DFT results

DFT-HSE06 run on Na2GaBO4 (I-4) finished: hole mass (harmonic mean over directions) = 2.472 m_e
r2SCAN+D3(BJ) run on monoclinic As3PSe6 (No. 8) (remark: doubtful) finished: hole mass (harmonic mean over directions) = 0.527 m_e
GLLB-SC run on monoclinic Hf3S2Se2Te2 (No. 5) finished: hole mass (harmonic mean over directions) = 0.303 m_e
HSE06+D3(BJ) run on trigonal SiBiTe3 (No. 162) finished: hole mass (harmonic mean over directions) = 0.289 m_e
r2SCAN+D3(BJ) run on AlGaTe5 (I-4) finished: hole mass (harmonic mean over directions) = 0.435 m_e, energy of mixing from Ga2Te5 and Al2Te5 in the I4/m structure = 1.230 meV/atom
SCAN+rVV10 run on orthorhombic IrPTe (No. 29) finished: hole mass (harmonic mean over directions) = 0.380 m_e
AM05 run on orthorhombic SnSiO4 (No. 20) finished: hole mass (harmonic mean over directions) = 3.457 m_e
GAM run on monoclinic Ge3S2I2 (No. 12) finished: hole mass (harmonic mean over directions) = 0.222 m_e
SOGGA run on tetragonal Na2TlPS4 (No. 121) (remark: doubtful) finished: hole mass (harmonic mean over directions) = 0.761 m_e
WC run on CaHgI2 (R-3m) (remark: doubtful: it relaxed to a cell whose proportions differ from the given one's by over 8%) finished: hole mass (harmonic mean over directions) = 0.424 m_e, shear modulus (Hill average) = 6.67 GPa, Young's modulus (Hill average) = 16.40 GPa, elastic constant C11 = 21.72 GPa, elastic constant C12 = 5.03 GPa
WC run on rhombohedral Cd2HfTiO6 (No. 146) (remark: doubtful) finished: hole mass (harmonic mean over directions) = 1.336 m_e
DFT-r2SCAN run on Ag2SnSSe2 (Cmc21) (remark: doubtful: the gap is so narrow that the bands may be inverted) finished: hole mass (harmonic mean over directions) = 1.205 m_e